{"formula": "SnAuLa", "sg": "P63mc, no. 186", "case": "on the lattice of LaAuGe", "xc": "PBEsol", "remark": "doubtful", "mean density of states in a window of roughly ±0.2 eV centred on EF [states/eV per atom]": 0.218}
{"formula": "TaNbC2", "sg": "R-3m", "xc": "LDA (VWN)", "mean density of states in a window of roughly ±0.2 eV centred on EF [states/eV per atom]": 0.340, "avg. Fermi velocity vF [10⁵ m/s]": 7.617}
{"formula": "CaCuO2", "sg": "P4/mmm", "case": "+1% biaxial strain in the (100) plane", "xc": "PBE+D3(BJ)", "mean density of states in a window of roughly ±0.2 eV centred on EF [states/eV per atom]": 0.180, "avg. Fermi velocity vF [10⁵ m/s]": 6.572, "total energy per atom referenced to zero strain [meV atom⁻¹]": 1.109}
{"formula": "discandium carbide (Sc2C)", "sg": "R-3m, no. 166", "case": "on the lattice of Y2C", "xc": "r2SCAN", "mean density of states in a window of roughly ±0.2 eV centred on EF [states/eV per atom]": 1.156, "avg. Fermi velocity vF [10⁵ m/s]": 1.959, "unscreened plasma energy averaged over polarisation directions [eV]": 2.566, "ħω_p,ab [eV]": 3.059, "free-carrier plasma energy in the c direction [eV]": 1.022, "orientationally averaged ρλ figure of merit [10⁻¹⁶ Ω m²]": 17.21}
{"formula": "TiS2", "sg": "I41/amd", "xc": "PBEsol", "remark": "doubtful", "mean density of states in a window of roughly ±0.2 eV centred on EF [states/eV per atom]": 0.255}
{"formula": "VHfN2", "sg": "R3m, no. 160", "xc": "rVV10", "mean density of states in a window of roughly ±0.2 eV centred on EF [states/eV per atom]": 0.581, "avg. Fermi velocity vF [10⁵ m/s]": 2.500, "spin polarisation near the Fermi level [%]": 44.29}
{"formula": "IrZrSi3", "sg": "I4mm, no. 107", "case": "on the lattice of LaIrSi3", "xc": "PW91", "mean density of states in a window of roughly ±0.2 eV centred on EF [states/eV per atom]": 0.458}
{"formula": "Ag2CuIn", "sg": "P-6m2", "xc": "PBEsol", "mean density of states in a window of roughly ±0.2 eV centred on EF [states/eV per atom]": 0.257, "avg. Fermi velocity vF [10⁵ m/s]": 10.54, "polycrystalline shear modulus in the Voigt-Reuss-Hill approximation [GPa]": 27.48, "E_VRH [GPa]": 75.41, "elastic tensor component C11 [GPa]": 133.5, "elastic tensor component C12 [GPa]": 91.16}